Simulation summary

Formula  Symmetry  Functional  Heat of formation [eV atom⁻¹]
triclinic SbCNS3F6  No. 2  r2SCAN+rVV10  -1.4
orthorhombic Ni2GaGe2  No. 59  DFT-r2SCAN  -0.2
orthorhombic HfCrGe2  No. 55  DFT-r2SCAN  -0.4
trigonal KNaCrO4  No. 156  DFT-r2SCAN  -2.1